{"compound": "Mo2SSe3", "space_group": "P-3m1", "system": "P-3m1 order with 20% unlike pairs", "method": "GFN1-xTB (tight binding)", "remark": "doubtful: it relaxed to a cell whose proportions differ from the given one's by over 8%", "energy relative to the P3m1 order [meV/atom]": 1.738}
{"compound": "trigonal MoSSe", "space_group": "P-3m1", "method": "PET-OMAD-S+D3(BJ) (machine-learned potential)", "energy relative to the P3m1 order [meV/atom]": 5.118}